First-principles data

Within AM05, Pb2HfZrO6 (P4/mmm) (remark: doubtful: it includes the strain energy of another functional's geometry) is found to have a ΔHf of -2.54 eV/atom.